- cubic Li2ErIn in Fm-3m: LDA spin polarization around the Fermi energy -91.48 %, max. atomic spin moment m_s 2.399 μ_B
- BiScO3 in Pm-3m: MACE-MPA-0 (machine-learned potential) energy difference ΔE with respect to the P4mm phase 245.5 meV per atom
- rhombohedral HfSiCSn in R3m, at 3 GPa: WC volume per atom 17 Å3/atom
- AuCu3Sn4 in C2/m, +3% shear strain between [010] and [100]: PET-OMAD-S (machine-learned potential) E_strain 1.992 meV per atom, stress in shear 1.099 GPa
- BaAu2Se2 in I4/mmm: PBE formation energy -0.7 eV/atom
- rhombohedral Ca2Hg3Ge in R-3m, +3% uniaxial strain along [11-20]: PET-OMat-S (machine-learned potential) volume per atom 25 Å3/atom
- Ta2CoCu in P4/mmm: r2SCAN D(E) averaged from about 0.2 eV below to about 0.2 eV above E_F 0.879 states/eV per atom, avg. Fermi velocity v_F 4.209 10⁵ m/s
- triclinic CsSrCl3 in P1: PBE (remark: doubtful) hole effective mass m_h* harmonically averaged over directions 2.240 m₀
- orthorhombic Ba2CuCrF8 in Fmmm, +0.75% biaxial strain in the (100) plane: PET-OMat-S (machine-learned potential) E_strain 0.563 meV per atom, average in-plane stress (tensile positive) 0.700 GPa
- ZrTiO4 in I-4m2, -3% biaxial strain in the (001) plane, other dimensions held: MACE-MPA-0+D3(BJ) (machine-learned potential) E_strain 34.77 meV per atom, average in-plane stress (tensile positive) -15.16 GPa
- cubic double perovskite Cs2AgInI6: PBEsol volume per atom 40 Å3/atom
- omeiite (OsAs2) in Pnnm: r2SCAN hole effective mass m_h* harmonically averaged over directions 0.992 m₀